Simulation summary

r2SCAN+U predicts that cubic Ni6VO8 in Fm-3m has a crystallographic density D_x of 6.05 g/cm^3. GGA-PBEsol gives tetragonal Fe3Co2Al in P4/mmm a phonon-limited electrical resistivity at 300 K in the lowest-resistivity direction of 10.52 μΩ-cm, an average phonon-limited current spin polarization of 69 %, a magnitude of the mean spin polarization P of the phonon-limited conductivity of 69 % and a maximum current spin polarization in any direction (electron–phonon scattering only) of 86 %. r2SCAN+rVV10 gives LiCuIn2Te4 in I-4 a modulus of elasticity in shear of 16 GPa and an E of 42 GPa. HSE gives Cs2SnTe3 in C2/m a calculated min. direct gap of 1.65 eV. rev-vdW-DF2 predicts that triclinic BNSO5F2 in P1 has a net magnetic moment μ of 0.00 μ_B/atom. r²SCAN predicts that ZnGeF6 in R-3 has a crystallographic density D_x of 4.42 g/cm^3, an energy relative to competing phases of -108 meV/atom and a cohesive energy of 3.95 eV per atom. HSE predicts that tetragonal MgTlBi in P4/nmm (remark: without spin-orbit coupling) has a calculated energy band gap of 0.24 eV. r²SCAN gives hexagonal BaGa(BO3)F2 in P63/m a net magnetic moment μ of 0.00 μ_B/atom. r2SCAN+D4 gives orthorhombic TiNb in Pnma (remark: the magnetic order is undecided) a max. atomic moment of 0.31 μ_B, a volume magnetization μ_0M of 0.00 T, an absolute DOS spin polarization at E_F of 0.00 % and a ferromagnetic stabilization energy relative to the lowest competing magnetic order of -1 meV per magnetic atom. Boltzmann transport at a constant relaxation time (r2SCAN's bands fitted to HSE06's, with spin-orbit coupling) predicts that AgCuB2Se4 in P2221 (temperature: 900, bands: hse06, doping: 19) has a thermopower at 900 K for 10¹⁹ cm⁻³ hole doping within the constant scattering time approximation of 508 μV K⁻¹, a conductivity mass of holes (p = 10¹⁹ cm⁻³, T = 900 K) of 1.03 m_0, a complexity factor at 900 K under 10¹⁹ cm⁻³ hole doping of 2.2, a p-type PF_max (900 K, τ = 10 fs) of 53.6 μW/(cm K²), a peak thermoelectric power factor (PF) for holes along the most favourable axis at 900 K with a constant relaxation time of 10 fs of 68.8 μW/(cm K²) and a p-type power factor anisotropy at 900 K (best-axis peak over worst-axis value at the same doping) of 2.2. Boltzmann equation in PET-MAD, on a structure that the potential relaxed and DFT didn't predicts that cubic Cs3Ag2CuSi3Te9 in P213 (temperature: 300) has a mean phonon thermal conductivity κ_ph at 300 K from the Peierls-Boltzmann equation with a learned interatomic potential of 0.16 W/(m K), a lattice thermal conductivity along the most conductive direction at 300 K from the Boltzmann transport equation with a machine-learned potential of 0.16 W/(m K), a lowest directional lattice thermal conductivity at 300 K from the Boltzmann transport equation with a machine-learning interatomic potential of 0.16 W/(m K), a max-to-min anisotropy ratio of the phonon thermal conductivity at 300 K from BTE calculations with a machine-learned force field of 1.00, an isotopically pure mean κ_L at 300 K (MLIP, BTE) of 0.16 W/(m K) and an avg. phonon linewidth/frequency (300 K, BTE, ML potential) of 7.23 %. r²SCAN gives LaNb11WO29 in Cm (remark: the magnetic order is undecided) a net magnetic moment μ of 0.01 μ_B/atom. r²SCAN predicts that ScHTe in P-6m2 has a crystallographic density D_x of 5.75 g/cm^3, an energy relative to competing phases of 14 meV/atom and a cohesive energy of 3.93 eV per atom. r²SCAN gives orthorhombic ordered Zr0.25Ti0.75(010) surface in Pmmn a work function of 4.16 eV. r²SCAN predicts that Tc11Ge in Pmm2 (no spin) has a volume of 14.2 A^3/atom. r²SCAN gives half-Heusler TiPtGe (temperature: 300) a lattice contribution to the c-axis thermal conductivity at 300 K from Boltzmann transport theory at the r2SCAN level of 27.16 W/(m K) and a r2SCAN gain in phonon thermal conductivity at 300 K with all elements monoisotopic of 3.5 %. r²SCAN gives Ga4As2O11 in P21/c a calculated energy band gap of 2.63 eV. r2SCAN+rVV10 gives the (110) surface of Ga2Se5 in I4/m a surface energy of 0.31 J/m². HSEsol predicts that AlSb in F-43m has a calculated min. direct gap of 2.36 eV, a calculated E_gap with SO coupling of 1.45 eV, a crystallographic density D_x of 4.29 g/cm^3 and an energy relative to competing phases of -262 meV/atom. When AlSb (F-43m) is measured, the smallest direct gap is 2.39 eV (zincblende, 0 K), the band gap is 1.62 eV (cubic, 298 K) and the density is 4218 kg/m³ (298 K). r²SCAN gives orthorhombic NaPd3Hg5 in Aem2 a crystallographic density D_x of 11.52 g/cm^3, an energy relative to competing phases of 18 meV/atom, a cohesive energy of 1.98 eV per atom and a D(E_F) of 0.29 per eV per atom. HSE gives orthorhombic Li2GeSe3 in Amm2 a calculated energy band gap of 1.46 eV. G0W0@r2SCAN (with r2SCAN's spin-orbit coupling added) predicts that trigonal cesium hexafluorostannate in P-3m1 has a calculated direct QP gap (G₀W₀+SOC) of 10.36 eV and a lowest direct bandgap relative to the fundamental bandgap (one-shot GW with spin-orbit interaction) of 0.00 eV. r2SCAN+rVV10 predicts that tetragonal Hg2GeTe4 in I-42m has a net magnetic moment μ of 0.00 μ_B/atom. r²SCAN gives hexagonal Ti2Be2C3 in P63/mmc a calculated energy band gap of 0.00 eV. r2SCAN+rVV10 predicts that monoclinic Rb2In2TeS3 in C2/c has a volume of 32.2 A^3/atom. r2SCAN+U with the gap of HSE06, with independent particles predicts that triclinic Cu2Pd3O8 in P-1 has a 248 nm k value of the film of 2.24 and a film refractive index at 248 nm of 2.64. r²SCAN gives B19 MoRh a bulk elastic modulus of 287 GPa. GGA-PBEsol gives tetragonal Mg2Rh2B in I4/mmm a formation enthalpy of -0.49 eV per atom. perturbation theory (r2SCAN) gives trigonal MgZnAsBr in P-3m1 (temperature: 900, bands: hse06, carriers: electrons, doping: 19) an optical dielectric constant (AMSET input) of 6.6. r²SCAN gives monoclinic magnesium antimonide in C2/m a formation enthalpy of -0.50 eV per atom. Experimentally, Mg3Sb2 (P-3m1) has a formation enthalpy of -68.1 kcal/mol. r²SCAN predicts that orthorhombic Sr2PaP3 in Immm has a high-frequency dielectric constant ε_∞ (r2SCAN) of 10.71. r²SCAN gives tetragonal Ag2Be17S18(001) surface in P-421m (remark: may be polar) a surface energy of 0.55 J/m².